Simulation summary

## BeCl$_2$(cr), extended framework, space group I41/acd, primitive cell containing 16 formula units
rev-vdW-DF2 results
remark: this method missed its lab check on differences between like compounds; melting and decomposition are ignored; this functional's sublimation energies depend on the pseudopotentials
vapour pressure at 25 °C expressed as log₁₀(p/Pa): -8.7
vapour pressure at 250 °C expressed as log₁₀(p/Pa): 1.1
vapour pressure at 300 °C expressed as log₁₀(p/Pa): 2.3
vapour pressure at 350 °C expressed as log₁₀(p/Pa): 3.2
solid–vapour equilibrium temperature at 1 Torr: 567 K

## solid Mn(C5H4tBu)2, molecular crystal, space group P21/c, Z = 2 in the primitive cell
r2SCAN-D4//rev-vdW-DF2 results
remark: the same calculation in rev-vdW-DF2 missed its lab check on differences between like compounds; melting and decomposition are ignored; this method overstates metal-organics' vapor pressures, on average over tenfold
vapour pressure at 25 °C expressed as log₁₀(p/Pa): 1.1
vapour pressure at 50 °C expressed as log₁₀(p/Pa): 2.4
vapour pressure at 100 °C expressed as log₁₀(p/Pa): 4.3
vapour pressure at 150 °C expressed as log₁₀(p/Pa): 5.8
solid–vapour equilibrium temperature at 1 Torr: 318 K